[HSE] LiTlHgTe2 (C2/m, monoclinic), (110) face, 8.6 Å film: theoretical minimum direct band gap = 1.962 eV
[r²SCAN] BaCaZnSe3 (Cmcm): lattice parameter a = 4.243 angstrom, unit cell dimension b = 14.15 angstrom, lattice constant c = 11.04 angstrom
[BEEF-vdW] CdHgZn3Te5 (R3m), (11-20) surface, 8.8 Å film: theoretical minimum direct band gap = 1.324 eV
[r²SCAN] Y3LuS4Te2 (C2, monoclinic): theoretical density = 4.604 g/cc, ⟨dNN⟩ = 2.763 angstrom, lattice parameter a = 6.768 angstrom, unit cell dimension b = 13.39 angstrom, lattice constant c = 6.766 angstrom, β (conventional cell) = 104.0 degrees